Computed values

DFT (PBEsol) predicts that orthorhombic SnCa2S4 (#55) has a formation energy from the elements of -1.43 eV/atom.
HSE06 hybrid DFT predicts that a neutral vacant hydrogen site (site 7 of 11) in monoclinic Sc4H11F (#8) (relative to the pure elements, supercell of 32 atoms) (remark: doubtful: it includes the strain energy of another functional's geometry) has a ΔE_f of 0.39 eV.
HSE06 hybrid DFT predicts that substitutional antimony on the palladium site (9-fold site) in orthorhombic Pd3S (#63) (1 in every 24 substituted) has a substitutional energy of 0.80 eV.
HSE06 hybrid DFT predicts that the (100) facet of tetragonal Sr2Ca2SbBiO (#107) (t_film = 11.9 Å) has a calculated E_gap of 0.00 eV.
r2SCAN+D3(BJ)-ATM gives the (100) facet of orthorhombic Ag2GeSSe2 (#36) (t_film = 18.2 Å) a conduction band minimum below the vacuum level of 4.65 eV.
r2SCAN meta-GGA gives substitutional cadmium on the copper site (next to 3 Al, 3 Co, 1 Cu and 4 Hf) in trigonal Al2Cu3CoHf2 (#156) (1 in every 12 substituted) a DOS within ~0.4 eV of E_F of 0.444 states/eV per atom.
DFT (PBEsol) predicts that Sr substituting for Ba (site 2 of 2) in Ba3Cu4P4 (P-3m1) (1 in 9) has a DOS within ~0.4 eV of E_F of 0.438 states/eV per atom.
r2SCAN+D3(BJ) predicts that Pb substituting for Al (next to 1 In and 3 Se) in InGa2AlSe4 (P3m1) (1 in 6) has a cell length a of 3.841 Å, a unit cell dimension c of 32.88 Å, a mean dopant–neighbour distance over the 4 closest atoms of 2.864 Å and a lattice volume change on a per-atom basis of 1.683 %.
DFT (PBEsol) gives cubic AlFeCr2 (#216) (remark: doubtful) a formation energy from the elements of -0.06 eV/atom.
r2SCAN+D3(BJ) gives the (10-10) facet of hexagonal V2Ti (#194) (t_film = 4.3 Å) a surface energy of 2.64 J/m².
HSE06 hybrid DFT predicts that trigonal Cu6Ca3As3SbP2 (#157) (remark: doubtful: it includes the strain energy of another functional's geometry) has an alloy formation enthalpy from the P3m1 parent compounds CaCu2AsSb and CaCu2AsP of 7.857 meV per atom.
r2SCAN meta-GGA gives the (11-20) facet of rhombohedral InHf2C (#160) (t_film = 9.8 Å) a calculated E_gap of 0.00 eV. Experimentally, bulk InHf2C (211 MAX phase, P63/mmc) has a band gap of 0 eV (a metal, no gap).
r2SCAN+rVV10 predicts that the (11-20) surface of Hf4GaGeC2 (P-6m2) (8.2 Å film) has a calculated E_gap of 0.00 eV.
DFT (PBEsol) predicts that the (100) facet of tetragonal ZnPtIrZr (#119) (t_film = 6.1 Å) has a surface energy of 2.32 J/m².
vdW-DF3-opt1 predicts that rhombohedral TiHf3Se8 (#166) (remark: doubtful: it includes the strain energy of another functional's geometry) has a formation energy from the elements of -1.28 eV/atom.
DFT-LDA predicts that the (100) surface of CoPtCu (I4mm) (6.7 Å film) (remark: doubtful: it includes the strain energy of another functional's geometry) has a surface energy of 2.52 J/m².
DFT (PBEsol) predicts that the (010) facet of orthorhombic Ti2Hf3C5 (#71) (t_film = 6.8 Å) has a surface energy of 1.90 J/m².
r2SCAN+rVV10 gives substitutional germanium on the chromium site in cubic Ir3Cr (#221) (1 in every 8 substituted) (remark: doubtful) a total magnetic moment per cell of 9.026 Bohr magnetons.
HSE06 hybrid DFT gives orthorhombic SnAu4Ag4 (#44) a DOS within ~0.4 eV of E_F of 0.232 states/eV per atom and an alloy formation enthalpy from the I4/mmm parent compounds Au8Sn and Ag8Sn of -45.23 meV per atom.
DFT (PBEsol) gives triclinic Sn2Pb8S5Se5 (#2) a cell length a of 4.222 Å, a b lattice parameter of 7.304 Å and a unit cell dimension c of 17.41 Å.
optB88-vdW predicts that substitutional gold on the nickel site (site 2 of 4) in orthorhombic Al4CuNi2Ir (#25) (dopant: Au, 25%) has a DOS within ~0.4 eV of E_F of 0.294 states/eV per atom.
r2SCAN meta-GGA gives substitutional copper on the silicon site in pyrochlore In2Si2O7 (1 in every 8 substituted) a total magnetic moment per cell of 1 Bohr magnetons and a largest on-site spin moment of 0.510 Bohr magnetons.
HSE06 hybrid DFT gives the (11-20) surface of Zr3N2 (R3m) (6.4 Å film) (remark: doubtful: it includes the strain energy of another functional's geometry) a surface energy of 2.21 J/m².
HSE06 hybrid DFT predicts that the (11-20) facet of trigonal Rh2Ir7 (#162) (t_film = 4.7 Å) (remark: doubtful: it includes the strain energy of another functional's geometry) has a surface energy of 3.11 J/m².